crystal & space group & case & functional & result \\
\hline
Pt2CuAl6 & P-3m1 & P = 4 GPa & DFT-r2SCAN & density of states within about 0.2 eV of the Fermi level 0.323 states/eV per atom \\
Ag4ClI3 & P3m1 & [1-100]–[0001] shear strain: +1.5% & HSE06@PBE & calculated band gap 2.04 eV \\